DFT results

When β-Y2Si2O7 in C2/m is calculated with DFT-PBE, the mean nearest-neighbour (NN) distance of yttrium for a coordination number of 6 is 2.285 Å.
When Y2ScGaN4 in Cm, monoclinic is calculated with DFT-PBEsol, the mean nearest-neighbour (NN) distance of yttrium for a coordination number of 6 is 2.372 Å.
We ran DFT-PBEsol on Y2Sc5N7 in C2/m and found that its mean nearest-neighbour (NN) distance of yttrium for a coordination number of 6 is 2.351 Å.
When LaY2S3 in Immm, orthorhombic is calculated with DFT-PBE, the mean nearest-neighbour (NN) distance of yttrium for a coordination number of 6 is 2.795 Å.